Relaxed structures from a DFT study of an adlayer of atomic P on Al/Ru-terminated RuAl(110)

They can include metastable forms and reference structures, such as a clean host or a free molecule. Learned potentials proposed many of the starting structures, and made any amorphous part.

A slab (Al32P17Ru32), relaxed in rev-vdW-DF2 with the first 32 atoms held:
81
Lattice="10.3674 0 0 -3.4558 9.7744 0 0 0 22.5" pbc="T T F"
Ru 0.864 1.222 6
Al 3.456 1.222 6
Ru 6.048 1.222 6
Al 8.639 1.222 6
Al 0 3.665 6
Ru 2.592 3.665 6
Al 5.184 3.665 6
Ru 7.776 3.665 6
Ru -0.864 6.109 6
Al 1.728 6.109 6
Ru 4.32 6.109 6
Al 6.912 6.109 6
Al -1.728 8.553 6
Ru 0.864 8.553 6
Al 3.456 8.553 6
Ru 6.048 8.553 6
Al 0 0 8.116
Ru 2.592 0 8.116
Al 5.184 0 8.116
Ru 7.776 0 8.116
Ru -0.864 2.444 8.116
Al 1.728 2.444 8.116
Ru 4.32 2.444 8.116
Al 6.912 2.444 8.116
Al -1.728 4.887 8.116
Ru 0.864 4.887 8.116
Al 3.456 4.887 8.116
Ru 6.048 4.887 8.116
Ru -2.592 7.331 8.116
Al 0 7.331 8.116
Ru 2.592 7.331 8.116
Al 5.184 7.331 8.116
Al 3.454 1.227 10.231
Ru 6.045 1.217 10.215
Al 8.647 1.226 10.214
Al 5.175 3.637 10.203
Al 0.005 3.669 10.229
Ru 2.59 3.659 10.247
Ru 7.813 3.674 10.183
Ru -0.858 6.117 10.242
Al 1.741 6.118 10.223
Ru 4.329 6.116 10.232
Al 6.917 6.127 10.221
Ru 0.858 8.53 10.221
Al 3.444 8.539 10.229
Al -1.754 8.557 10.229
Ru 0.863 1.228 10.255
Ru 6.031 8.542 10.253
Al 7.005 2.475 12.118
Al 10.317 0.024 12.198
Al 1.724 2.461 12.226
Al 3.452 4.877 12.192
Al 8.628 4.914 12.178
Al -0.036 7.335 12.215
Al 1.69 9.713 12.164
Ru 6.048 4.816 12.348
Al 5.193 7.31 12.291
Ru 7.724 0.01 12.451
Ru 0.93 4.911 12.547
Ru -0.84 9.729 12.498
Ru 4.432 2.358 12.647
Ru 9.493 2.437 12.733
Ru 2.664 7.329 12.73
Ru 7.708 7.315 12.748
P 6.054 1.513 14.176
P 2.741 1.72 14.341
P -0.403 4.132 14.347
P 4.864 4.679 14.307
P 1.065 6.622 14.314
P -2.18 9 14.301
P 7.068 4.55 14.419
P 2.937 9.071 14.455
P 5.239 9.451 14.496
P -0.01 1.111 14.678
P -1.718 6.043 14.672
P 8.025 2.573 14.768
P 1.737 4.585 14.828
P 3.94 6.624 14.833
P -0.063 9.411 14.798
P 6.121 7.476 14.86
P 4.455 2.76 15.323

A slab (Al32P17Ru32), relaxed in rev-vdW-DF2 with the first 32 atoms held:
81
Lattice="10.3674 0 0 -3.4558 9.7744 0 0 0 22.5" pbc="T T F"
Ru 0.864 1.222 6
Al 3.456 1.222 6
Ru 6.048 1.222 6
Al 8.639 1.222 6
Al 0 3.665 6
Ru 2.592 3.665 6
Al 5.184 3.665 6
Ru 7.776 3.665 6
Ru -0.864 6.109 6
Al 1.728 6.109 6
Ru 4.32 6.109 6
Al 6.912 6.109 6
Al -1.728 8.553 6
Ru 0.864 8.553 6
Al 3.456 8.553 6
Ru 6.048 8.553 6
Al 0 0 8.116
Ru 2.592 0 8.116
Al 5.184 0 8.116
Ru 7.776 0 8.116
Ru -0.864 2.444 8.116
Al 1.728 2.444 8.116
Ru 4.32 2.444 8.116
Al 6.912 2.444 8.116
Al -1.728 4.887 8.116
Ru 0.864 4.887 8.116
Al 3.456 4.887 8.116
Ru 6.048 4.887 8.116
Ru -2.592 7.331 8.116
Al 0 7.331 8.116
Ru 2.592 7.331 8.116
Al 5.184 7.331 8.116
Ru 0.868 1.241 10.246
Al 3.444 1.207 10.214
Ru 6.053 1.249 10.196
Al 8.643 1.21 10.177
Al 0.008 3.687 10.209
Al 5.184 3.672 10.233
Ru 7.768 3.661 10.24
Al 1.732 6.092 10.226
Al 6.914 6.101 10.229
Ru 0.84 8.533 10.214
Al 3.468 8.537 10.189
Ru 6.046 8.541 10.226
Al -1.73 8.565 10.22
Ru 2.594 3.655 10.274
Ru -0.862 6.118 10.264
Ru 4.325 6.095 10.262
Al 1.782 9.741 12.059
Al 6.912 2.448 12.234
Al 3.476 4.868 12.233
Al 8.613 4.902 12.185
Al 5.16 7.328 12.235
Al 6.902 9.767 12.187
Al 1.752 2.454 12.279
Al -0.033 7.349 12.256
Ru 9.491 2.424 12.436
Ru 7.758 0.053 12.48
Ru 4.34 2.377 12.49
Ru 2.529 7.367 12.495
Ru 7.711 7.415 12.532
Ru 2.558 0.089 12.695
Ru 0.817 4.843 12.725
Ru 6.054 4.83 12.728
P 4.355 0.592 14.171
P 9.247 0.871 14.238
P 2.28 5.825 14.342
P 3.884 8.279 14.32
P -0.612 3.575 14.4
P 7.402 5.854 14.364
P -1.329 8.306 14.443
P 7.04 1.031 14.561
P 1.646 8.165 14.607
P 4.474 3.201 14.662
P 6.697 3.345 14.704
P 4.474 5.422 14.677
P -0.72 5.743 14.716
P 6.823 8.044 14.697
P 1.732 1.172 14.774
P 1.54 3.467 14.751
P 3.624 1.506 16.021

A slab (Al32P17Ru32), relaxed in rev-vdW-DF2 with the first 32 atoms held:
81
Lattice="10.3674 0 0 -3.4558 9.7744 0 0 0 22.5" pbc="T T F"
Ru 0.864 1.222 6
Al 3.456 1.222 6
Ru 6.048 1.222 6
Al 8.639 1.222 6
Al 0 3.665 6
Ru 2.592 3.665 6
Al 5.184 3.665 6
Ru 7.776 3.665 6
Ru -0.864 6.109 6
Al 1.728 6.109 6
Ru 4.32 6.109 6
Al 6.912 6.109 6
Al -1.728 8.553 6
Ru 0.864 8.553 6
Al 3.456 8.553 6
Ru 6.048 8.553 6
Al 0 0 8.116
Ru 2.592 0 8.116
Al 5.184 0 8.116
Ru 7.776 0 8.116
Ru -0.864 2.444 8.116
Al 1.728 2.444 8.116
Ru 4.32 2.444 8.116
Al 6.912 2.444 8.116
Al -1.728 4.887 8.116
Ru 0.864 4.887 8.116
Al 3.456 4.887 8.116
Ru 6.048 4.887 8.116
Ru -2.592 7.331 8.116
Al 0 7.331 8.116
Ru 2.592 7.331 8.116
Al 5.184 7.331 8.116
Ru 0.865 1.236 10.25
Al 3.452 1.225 10.239
Ru 6.036 1.219 10.225
Al 8.639 1.228 10.215
Al 5.177 3.649 10.214
Al 0.006 3.663 10.235
Ru 7.806 3.673 10.184
Ru -0.855 6.106 10.235
Al 1.74 6.109 10.224
Ru 4.329 6.116 10.232
Al 6.919 6.134 10.211
Ru 0.858 8.531 10.205
Al 3.443 8.537 10.23
Ru 6.029 8.546 10.239
Al -1.752 8.563 10.24
Ru 2.591 3.654 10.257
Al 6.985 2.488 12.121
Al 10.317 0.026 12.167
Al 1.723 2.459 12.249
Al -1.723 4.893 12.179
Al 3.458 4.879 12.177
Al -0.055 7.363 12.175
Al 1.678 9.697 12.162
Al 5.201 7.316 12.276
Ru 6.081 4.865 12.373
Ru 2.629 0.004 12.521
Ru 4.245 9.752 12.457
Ru 0.948 4.89 12.598
Ru 7.751 7.304 12.645
Ru 4.442 2.387 12.722
Ru 9.463 2.41 12.697
Ru 2.627 7.279 12.716
P 6.113 1.407 14.16
P 4.834 4.405 14.249
P -0.448 4.098 14.318
P 0.903 6.679 14.286
P -2.321 8.968 14.278
P 2.64 1.663 14.416
P 7.005 4.568 14.515
P -1.658 6.044 14.539
P 2.962 8.938 14.481
P 5.213 9.3 14.481
P -0.136 1.108 14.661
P 8.002 2.585 14.74
P 3.633 6.179 14.73
P 6.407 7.478 14.837
P 1.819 4.782 14.934
P -0.245 9.339 14.882
P 4.445 2.537 15.376

A slab (Al32P18Ru32), relaxed in rev-vdW-DF2 with the first 32 atoms held:
82
Lattice="10.3674 0 0 -3.4558 9.7744 0 0 0 22.5" pbc="T T F"
Ru 0.864 1.222 6
Al 3.456 1.222 6
Ru 6.048 1.222 6
Al 8.639 1.222 6
Al 0 3.665 6
Ru 2.592 3.665 6
Al 5.184 3.665 6
Ru 7.776 3.665 6
Ru -0.864 6.109 6
Al 1.728 6.109 6
Ru 4.32 6.109 6
Al 6.912 6.109 6
Al -1.728 8.553 6
Ru 0.864 8.553 6
Al 3.456 8.553 6
Ru 6.048 8.553 6
Al 0 0 8.116
Ru 2.592 0 8.116
Al 5.184 0 8.116
Ru 7.776 0 8.116
Ru -0.864 2.444 8.116
Al 1.728 2.444 8.116
Ru 4.32 2.444 8.116
Al 6.912 2.444 8.116
Al -1.728 4.887 8.116
Ru 0.864 4.887 8.116
Al 3.456 4.887 8.116
Ru 6.048 4.887 8.116
Ru -2.592 7.331 8.116
Al 0 7.331 8.116
Ru 2.592 7.331 8.116
Al 5.184 7.331 8.116
Al 3.445 1.222 10.226
Ru 6.017 1.201 10.208
Al 8.652 1.21 10.192
Al 0.014 3.66 10.222
Ru 2.593 3.675 10.23
Al 5.184 3.652 10.204
Ru 7.789 3.695 10.191
Al 1.735 6.107 10.216
Ru 4.323 6.122 10.232
Al 6.918 6.114 10.234
Al -1.727 8.555 10.24
Al 3.458 8.55 10.224
Ru 0.867 1.215 10.257
Ru -0.861 6.103 10.256
Ru 0.857 8.548 10.271
Ru 6.054 8.536 10.265
Al 6.96 2.424 12.044
Al 5.138 0.016 12.225
Al 1.717 2.482 12.204
Al -1.702 4.877 12.226
Al 3.528 4.869 12.155
Al -0.014 7.307 12.198
Al 5.169 7.314 12.23
Al 6.891 9.753 12.216
Ru 7.685 0.058 12.518
Ru 9.468 2.494 12.509
Ru 6.046 4.84 12.484
Ru 4.297 2.521 12.633
Ru 2.523 7.294 12.641
Ru 2.522 0.103 12.684
Ru 0.921 4.877 12.662
Ru 7.768 7.252 12.727
P 6.069 3.053 14.181
P 9.196 0.828 14.276
P 2.625 5.521 14.309
P -1.164 8.219 14.29
P 3.939 8.249 14.271
P 4.067 0.866 14.394
P 0.441 3.26 14.363
P 6.414 0.744 14.503
P 8.504 3.325 14.537
P 8.262 5.66 14.62
P 0.979 7.766 14.59
P 6.153 7.884 14.635
P 1.14 0.772 14.65
P 3.407 3.419 14.711
P 6.03 5.639 14.663
P 0.64 5.616 15.177
P 5.228 3.953 16.012
P -1.949 8.972 16.138

A slab (Al32P18Ru32), relaxed in rev-vdW-DF2 with the first 32 atoms held:
82
Lattice="10.3674 0 0 -3.4558 9.7744 0 0 0 22.5" pbc="T T F"
Ru 0.864 1.222 6
Al 3.456 1.222 6
Ru 6.048 1.222 6
Al 8.639 1.222 6
Al 0 3.665 6
Ru 2.592 3.665 6
Al 5.184 3.665 6
Ru 7.776 3.665 6
Ru -0.864 6.109 6
Al 1.728 6.109 6
Ru 4.32 6.109 6
Al 6.912 6.109 6
Al -1.728 8.553 6
Ru 0.864 8.553 6
Al 3.456 8.553 6
Ru 6.048 8.553 6
Al 0 0 8.116
Ru 2.592 0 8.116
Al 5.184 0 8.116
Ru 7.776 0 8.116
Ru -0.864 2.444 8.116
Al 1.728 2.444 8.116
Ru 4.32 2.444 8.116
Al 6.912 2.444 8.116
Al -1.728 4.887 8.116
Ru 0.864 4.887 8.116
Al 3.456 4.887 8.116
Ru 6.048 4.887 8.116
Ru -2.592 7.331 8.116
Al 0 7.331 8.116
Ru 2.592 7.331 8.116
Al 5.184 7.331 8.116
Ru 0.848 1.215 10.217
Al 3.454 1.238 10.22
Al 8.634 1.212 10.241
Ru 7.757 3.645 10.239
Al 0 3.661 10.19
Ru 2.616 3.677 10.223
Al 5.189 3.657 10.246
Ru -0.877 6.112 10.221
Al 1.74 6.106 10.186
Al 6.916 6.108 10.24
Al -1.736 8.563 10.217
Ru 0.876 8.577 10.187
Al 3.462 8.551 10.242
Ru 6.054 1.224 10.255
Ru 4.339 6.108 10.282
Ru 6.045 8.529 10.272
Al 1.696 2.496 12.089
Al 8.645 4.787 12.129
Al 0.006 7.45 12.116
Al 5.144 0.017 12.198
Al 10.333 0.004 12.188
Al 6.862 2.465 12.227
Al 3.572 4.796 12.213
Al 5.188 7.333 12.285
Ru 0.805 4.937 12.431
Ru 2.577 0.056 12.505
Ru 2.476 7.293 12.53
Ru 4.31 9.771 12.611
Ru 6.138 4.897 12.729
Ru -2.469 7.289 12.665
Ru -0.771 2.371 12.834
Ru 4.292 2.359 12.78
P -0.628 6.073 14.018
P 2.451 5.469 14.203
P 2.955 8.714 14.243
P -2.256 8.918 14.232
P 2.313 1.739 14.299
P 0.819 3.605 14.295
P 7.457 1.569 14.506
P 7.869 4.824 14.529
P -0.018 0.957 14.719
P 5.197 1.144 14.661
P 5.203 6.416 14.653
P 1.21 7.345 14.783
P -0.137 9.389 14.789
P 5.72 4.339 15
P 4.999 9.441 15.015
P 4.008 2.959 15.2
P 9.066 3.004 15.207
P 7.33 6.946 15.159

A slab (Al32P18Ru32), relaxed in rev-vdW-DF2 with the first 32 atoms held:
82
Lattice="10.3674 0 0 -3.4558 9.7744 0 0 0 22.5" pbc="T T F"
Ru 0.864 1.222 6
Al 3.456 1.222 6
Ru 6.048 1.222 6
Al 8.639 1.222 6
Al 0 3.665 6
Ru 2.592 3.665 6
Al 5.184 3.665 6
Ru 7.776 3.665 6
Ru -0.864 6.109 6
Al 1.728 6.109 6
Ru 4.32 6.109 6
Al 6.912 6.109 6
Al -1.728 8.553 6
Ru 0.864 8.553 6
Al 3.456 8.553 6
Ru 6.048 8.553 6
Al 0 0 8.116
Ru 2.592 0 8.116
Al 5.184 0 8.116
Ru 7.776 0 8.116
Ru -0.864 2.444 8.116
Al 1.728 2.444 8.116
Ru 4.32 2.444 8.116
Al 6.912 2.444 8.116
Al -1.728 4.887 8.116
Ru 0.864 4.887 8.116
Al 3.456 4.887 8.116
Ru 6.048 4.887 8.116
Ru -2.592 7.331 8.116
Al 0 7.331 8.116
Ru 2.592 7.331 8.116
Al 5.184 7.331 8.116
Ru 0.87 1.216 10.242
Al 3.46 1.223 10.223
Ru 6.028 1.207 10.221
Al 8.633 1.221 10.211
Al 0.016 3.66 10.227
Ru 2.604 3.667 10.231
Al 5.198 3.667 10.212
Ru 7.8 3.691 10.234
Al 1.731 6.091 10.237
Ru 4.319 6.096 10.226
Al 6.912 6.112 10.228
Al -1.718 8.54 10.218
Ru 0.853 8.545 10.23
Al 3.455 8.546 10.217
Ru 6.05 8.562 10.246
Ru -0.87 6.111 10.25
Al 6.938 2.439 12.08
Al 0.026 0.018 12.162
Al 1.772 2.412 12.176
Al 3.455 4.895 12.235
Al 0.066 7.278 12.193
Al 5.194 7.316 12.156
Al 1.652 9.768 12.214
Al -1.742 4.939 12.259
Ru 0.807 4.806 12.548
Ru 2.6 7.357 12.527
Ru 7.609 0.049 12.621
Ru 4.339 2.518 12.56
Ru 6.043 4.911 12.604
Ru 9.434 2.433 12.666
Ru -2.63 7.443 12.717
Ru -0.855 9.767 12.671
P 9.149 0.711 14.184
P 4.169 8.036 14.239
P 0.758 3.023 14.295
P 6.061 3.087 14.258
P -0.799 7.904 14.315
P 3.885 1.032 14.38
P 2.279 5.706 14.414
P 7.306 5.861 14.449
P 6.85 8.649 14.628
P 6.461 0.871 14.676
P 3.277 3.17 14.666
P 8.292 3.296 14.694
P 5.079 5.717 14.681
P 0.168 5.06 14.877
P 2.054 7.897 14.853
P -1.618 9.757 15.117
P 8.323 1.413 16.048
P 5.011 3.83 16.013
